{"compound": "moganite (SiO2)", "system": "(010)-plane biaxial strain: +0.5%", "method": "SCAN+rVV10", "strain energy [meV atom⁻¹]": 0.057, "average in-plane stress (tensile positive) [GPa]": 0.452}
{"compound": "10H-ZnS", "system": "(11-20)-plane biaxial strain: -1.5%", "method": "Stillinger-Weber (force field)", "strain energy [meV atom⁻¹]": 2.922, "average in-plane stress (tensile positive) [GPa]": -1.698}